{"compound": "Nb3S4", "space_group": "P63/m", "system": "Ga substituting for Nb, 1 in 12", "method": "r²SCAN", "electronic density of states near the Fermi level (within about 0.4 eV) [states/eV per atom]": 0.329}
{"compound": "Rh2CaO6", "space_group": "P-31m", "system": "Rh_{i} (q = 0) center, 27-atom cell", "method": "PBEsol", "electronic density of states near the Fermi level (within about 0.4 eV) [states/eV per atom]": 0.687, "spin polarisation near the Fermi level [%]": -2.29, "cell spin magnetic moment [Bohr magnetons]": 3.278, "maximum local spin moment [Bohr magnetons]": 0.421}